## Mg4HgSeTe4 [Imm2, No. 44]
r²SCAN results
CBM effective mass: 0.22 m0

## K3Na3As2PH3 [R3, No. 146]
HSE results
CBM effective mass: 0.25 m0

## RbNaPtC6N6 [P312, No. 149]
GGA-PBEsol results
CBM effective mass: 2.63 m0

## NaLiMn2Cl6 [R3, No. 146]
r2SCAN+rVV10 results
remark: doubtful
CBM effective mass: 4.07 m0